HSE06 predicts that the (010) surface plane of monoclinic ordered Cs₀.₅Rb₀.₅InO (No. 8) (3.6 Å thick film) (remark: doubtful: the cells may differ in a second way, such as a distortion that only some of them made, so their differences needn't come from the stated change) has a VBM depth below vacuum of 3.46 eV.

WC predicts that the (110) surface plane of cubic NbVMo₂ intermetallic (No. 225) (8.8 Å thick film) has a theoretical VBM–CBM gap of 0.00 eV.

r²SCAN gives Nb(Ti) (next to 3 C) in rhombohedral Al₂C₂NTi₅ (No. 166) (1 of 20 replaced) a ΔE_sub of 0.37 eV.

SOGGA gives tetragonal Ba₂Sr₂Bi₂S (barium strontium bismuth sulfide) (No. 139) a theoretical VBM–CBM gap of 0.44 eV.

LDA predicts that Cd(Zn) (site 1 of 3) in orthorhombic HgZn₂O₃ (mercury zinc oxide) (No. 43) (1 of 8 replaced) (remark: doubtful: it includes the strain energy of another functional's geometry) has a ΔE_sub of 0.93 eV.

LDA gives Ag(Pt) in tetragonal LaPt₄Au₈ intermetallic (No. 139) (25% Ag-doped) an electronic DOS in a window of about ±0.4 eV centered on the Fermi energy of 0.357 states/eV per atom.

SOGGA gives the (001) surface plane of tetragonal BaIn₄Ge₂ (barium indium germanide) (No. 136) (11.2 Å thick film) a work function Φ of 3.69 eV.

HSE06 gives monoclinic Sr₂Cu₇AgAs₄ (strontium copper silver arsenide) (No. 6) (intermediate defect pair) (remark: doubtful: it includes the strain energy of another functional's geometry) a defect–defect interaction energy (negative if attractive) of -0.052 eV.

OFR2 gives monoclinic Ca₃Mg₂NbO₆ (calcium magnesium niobium oxide) (No. 5) (remark: doubtful: it includes the strain energy of another functional's geometry) a formation energy per atom of -2.53 eV/atom.

r²SCAN predicts that the (100) surface plane of orthorhombic ordered In₀.₂Ga₀.₈Sb (No. 44) (8.8 Å thick film) has an average nearest-neighbor distance ⟨d_NN⟩ of 2.665 Å, a film thickness measured between the outermost atomic centers of 7.343 Å and a shortest interatomic contact of 2.633 Å.

LDA predicts that a sheet of ScGeTe4 (Cmc21) (2 layers) has a work function Φ of 5.09 eV.

LDA gives tetragonal ordered YCd₀.₅Zn₀.₅AsO (No. 115) a m_h* (harmonic average over directions) of 0.266 m_e.

HSEsol predicts that the (112̄0) surface plane of rhombohedral TiNb₃C₃ (titanium niobium carbide) (No. 160) (7.7 Å thick film) has a theoretical VBM–CBM gap of 0.00 eV.

PBEsol predicts that S(O) in tetragonal Cs₂F₄O₂Os (No. 139) (1 of 8 replaced) (remark: doubtful) has a theoretical widest band gap in the vicinity of the Fermi level of 1.349 eV.

r²SCAN predicts that Se(P) (site 1 of 2) in monoclinic Sr₃Al₂P₄ (strontium aluminum phosphide) (No. 15) (1 of 16 replaced) has a unit-cell parameter a of 13.22 Å, a b lattice parameter of 10.20 Å, a lattice constant c of 6.687 Å, a mean distance between the dopant and its 2 nearest neighbours of 2.586 Å and a relative change in volume per atom of 0.418 %.

HSE06 gives the (100) surface plane of monoclinic SrAu₃Si₂ (strontium gold silicide) (No. 12) (7.3 Å thick film) an electronic DOS in a window of about ±0.2 eV centered on the Fermi energy of 0.309 states/eV per atom.